{"compound": "defect chalcopyrite HgAl2Se4", "space_group": "I-4", "system": "holes", "method": "HSE06 with spin–orbit coupling", "thermoelectric power (TEP) at 900 K with doping of 1e+18 per cubic centimetre [μV K⁻¹]": 789, "thermoelectric power (TEP) at 900 K with doping of 1e+19 per cubic centimetre [μV K⁻¹]": 590, "thermoelectric power (TEP) at 900 K with doping of 1e+20 per cubic centimetre [μV K⁻¹]": 393, "thermoelectric power (TEP) at 900 K with doping of 1e+21 per cubic centimetre [μV K⁻¹]": 202}
{"compound": "BiSiTe3", "space_group": "R-3", "system": "holes", "method": "HSE06 with spin–orbit coupling", "thermoelectric power (TEP) at 900 K with doping of 1e+18 per cubic centimetre [μV K⁻¹]": -13, "thermoelectric power (TEP) at 900 K with doping of 1e+19 per cubic centimetre [μV K⁻¹]": 311, "thermoelectric power (TEP) at 900 K with doping of 1e+20 per cubic centimetre [μV K⁻¹]": 212, "thermoelectric power (TEP) at 900 K with doping of 1e+21 per cubic centimetre [μV K⁻¹]": 68}
{"compound": "F3IO", "space_group": "P2_12_12_1", "system": "p-type transport", "method": "HSE06 with spin–orbit coupling", "thermoelectric power (TEP) at 900 K with doping of 1e+18 per cubic centimetre [μV K⁻¹]": 700, "thermoelectric power (TEP) at 900 K with doping of 1e+19 per cubic centimetre [μV K⁻¹]": 502, "thermoelectric power (TEP) at 900 K with doping of 1e+20 per cubic centimetre [μV K⁻¹]": 306, "thermoelectric power (TEP) at 900 K with doping of 1e+21 per cubic centimetre [μV K⁻¹]": 133}
{"compound": "defect chalcopyrite HgIn2Se4", "system": "p-type transport", "method": "HSE06 with spin–orbit coupling", "thermoelectric power (TEP) at 900 K with doping of 1e+18 per cubic centimetre [μV K⁻¹]": 677, "thermoelectric power (TEP) at 900 K with doping of 1e+19 per cubic centimetre [μV K⁻¹]": 480, "thermoelectric power (TEP) at 900 K with doping of 1e+20 per cubic centimetre [μV K⁻¹]": 292, "thermoelectric power (TEP) at 900 K with doping of 1e+21 per cubic centimetre [μV K⁻¹]": 134}
{"compound": "GeMgSb2", "space_group": "I-42d", "system": "p-type transport", "method": "r2SCAN with spin–orbit coupling", "remark": "The undoped crystal's own electrons and holes change the coefficient by 10 μV/K or more up to 10¹⁸ per cm³ at 600 K and up to 10¹⁹ at 900 K, and the second set's often at heavier doping and lower temperature too. Those values hang on the gap, and on giving electrons and holes the same relaxation time. r2SCAN usually makes a gap too narrow. HSE06 gives these bands a gap of 0.87 eV", "thermoelectric power (TEP) at 900 K with doping of 1e+18 per cubic centimetre [μV K⁻¹]": 96, "thermoelectric power (TEP) at 900 K with doping of 1e+19 per cubic centimetre [μV K⁻¹]": 349, "thermoelectric power (TEP) at 900 K with doping of 1e+20 per cubic centimetre [μV K⁻¹]": 205, "thermoelectric power (TEP) at 900 K with doping of 1e+21 per cubic centimetre [μV K⁻¹]": 83}
{"compound": "Li2IrIn", "space_group": "F-43m", "system": "electrons", "method": "HSE06 with spin–orbit coupling", "thermoelectric power (TEP) at 900 K with doping of 1e+18 per cubic centimetre [μV K⁻¹]": -12, "thermoelectric power (TEP) at 900 K with doping of 1e+19 per cubic centimetre [μV K⁻¹]": -12, "thermoelectric power (TEP) at 900 K with doping of 1e+20 per cubic centimetre [μV K⁻¹]": -12, "thermoelectric power (TEP) at 900 K with doping of 1e+21 per cubic centimetre [μV K⁻¹]": -11}
{"compound": "K2NaInAs2", "space_group": "Ibam", "system": "electrons", "method": "r2SCAN with spin–orbit coupling", "thermoelectric power (TEP) at 900 K with doping of 1e+18 per cubic centimetre [μV K⁻¹]": -442, "thermoelectric power (TEP) at 900 K with doping of 1e+19 per cubic centimetre [μV K⁻¹]": -259, "thermoelectric power (TEP) at 900 K with doping of 1e+20 per cubic centimetre [μV K⁻¹]": -156}
{"compound": "Ba3In2O5Se", "space_group": "P4/mmm", "system": "conduction-band electrons", "method": "HSE06 with spin–orbit coupling", "thermoelectric power (TEP) at 900 K with doping of 1e+18 per cubic centimetre [μV K⁻¹]": -452, "thermoelectric power (TEP) at 900 K with doping of 1e+19 per cubic centimetre [μV K⁻¹]": -258, "thermoelectric power (TEP) at 900 K with doping of 1e+20 per cubic centimetre [μV K⁻¹]": -98}